crystal  symmetry  case  method  remark  result
the gas-phase dissociation RuO2H → RuO2 + H  -  -  CCSD(T)//ωB97X-D3(BJ)  not checked against measurements; some of this molecule's thresholds have a large triples correction  bond dissociation energy at 0 K 2.66 eV
InGaZnO4 (amorphous, low density, 4.75 g/cm³)  -  Zn atom (bonded to 3 O and 1 H; to 4 O without the defect; 1.94 Å from the defect) at an O vacancy holding one H (charge +1; as H on metal; the missing O was bonded to 1 Ga and 2 Zn; nearest metals Ga at 1.8 Å, Zn at 2.1 Å, Zn at 2.8 Å, In at 3.1 Å and Ga at 3.7 Å)  HSE06 on r2SCAN geometries  such values missed their lab check; a learned potential made the glass  quadrupole coupling C_Q of ⁶⁷Zn 33.7 MHz
gas-phase reaction SiI3OCH3 → SiI2OCH3 + I  -  -  a collision-limit estimate on ωB97M(2)//PBE0-D3(BJ) with Lindemann falloff  not checked against measurements  log10 of an upper bound on the rate constant in s⁻¹ (300 °C, in 100 Pa of N2) -9.9
monoclinic HfO2  P21/c  Ru on Hf's site, net spin 2 μB at charge 0 and 1 μB at charge -1  DD-r2SCAN  such barriers missed their lab check, and real ones can be far lower  Marcus capture barrier (electron capture at charge 0) 1.81 eV
amorphous oxide of In and Ga in the atomic ratio 1:1  -  O atom (bonded to 1 In and 2 Ga; 3.42 Å from the defect) at an O vacancy (charge 0; the missing O was bonded to 4 In; nearest metals In at 1.7 Å, In at 2.1 Å, In at 2.5 Å, In at 2.6 Å and Ga at 3.8 Å)  r²SCAN  not checked against measurements; a learned potential made the glass; includes a lasting rearrangement of the glass; with the core hole its sign may differ  initial-state O 1s binding-energy shift (relative to its element's mean in the defect-free film) 0.05 eV; initial-state O 1s binding-energy shift (relative to the same atom without the defect) -0.34 eV
polar orthorhombic Pca2_1 phase of HfO2 with 12.5% of its cations replaced by Y clustered on neighbouring sites and 3.12% of its O sites vacant for charge compensation  -  Hf28Y4O62 cell at its equilibrium lattice parameters  HSE06  -  mean static permittivity (at fixed strain) 24.4; static permittivity along the long axis a (at fixed strain) 20.1; static permittivity along b (at fixed strain) 23.4; static permittivity along the polar axis c (at fixed strain) 29.7
gaseous YOCl  -  name: chlorooxoyttrium  ωB97M-V//ωB97X-D3(BJ)  not checked against measurements  vertical ionization energy 9.31 eV; adiabatic ionization energy 8.80 eV; vertical electron affinity 1.19 eV; adiabatic electron affinity 1.28 eV; anion vertical detachment energy 1.34 eV
amorphous Al2SiO5 network  -  reaction Si-O + NH3 → Si-NH2 + H-O of one molecule with one Si-O bond, for one 1.57 Å Si–O bond chosen for a low-energy transition state, attacked Si bonded to 4 O, leaving O bonded to 1 Si and 1 Al with a bond angle of 147°  r2SCAN on r2SCAN+rVV10 geometries  barely checked against measurements; a learned potential made the glass; other bonds change too; probably about 0.2 eV too low, to judge by coupled cluster on molecules; the search is unsure in glasses with a metal; the attacked bond doesn't fully break  transition-state energy (relative to the free gas and the empty glass) 0.95 eV